Task: estimate the rVV10 result for SrKTlO₂ in #12.
Answer: average distance from Tl to its 3 nearest neighbors 2.487 Å and average distance from K to its 3 nearest neighbors 2.716 Å